compound & space group & case & functional & result \\
\hline
Dion–Jacobson phase CsSr2Nb3O10 & - & - & G0W0 from r²SCAN (with r²SCAN's spin-orbit coupling added) & computed direct bandgap E_g,dir (G0W0 with SOC) 3.78 eV; computed energy of the minimum direct gap above E_g in G₀W₀ with SO coupling 0.50 eV \\
Sb3AsTe6 & R3m & - & r²SCAN+rVV10 & shear modulus G 21 GPa; Young's modulus (Y) 51 GPa \\
Pd4SiAs(210) & Pnma & - & r²SCAN & surface formation energy 1.17 J m-2 \\
Hg2Cd2ZnTe5 & I-4m2 & interstitial Ne & r²SCAN+rVV10 & Ne binding energy (one added atom) -0.43 eV; excess volume of the cell with one added Ne atom over the pristine cell 8.0 Å^3; difference in total cell magnetic moment (with minus without one interstitial Ne atom) 0.00 Bohr magnetons \\
Zr9Te17 & P3m1 & treated as non-magnetic & r²SCAN+rVV10 & heat of formation -0.99 eV per atom \\
BaGaGe(11-28) & P63/mmc & - & r²SCAN & surface formation energy 0.63 J m-2 \\
monoclinic titanium(IV) bromide & - & - & r²SCAN+rVV10 & computed E_g (direct) 2.95 eV \\
ZrNbTe4 & C2/m & - & r²SCAN & heat of formation -0.76 eV per atom \\
Y2ZnSe & Cmcm & - & r²SCAN & mean atomic volume 23.8 Å³/atom \\
1:2 ordered perovskite barium magnesium tantalum oxide & - & - & G0W0 from r²SCAN, before the exciton & computed fundamental gap from G0W0 without electron–hole interaction 5.43 eV \\
YAl2 & I41/amd & (112) surface & r²SCAN & surface formation energy 1.12 J m-2 \\
Li2Sn2S3 & C2/c & - & HSE06 & computed electronic band gap 0.84 eV \\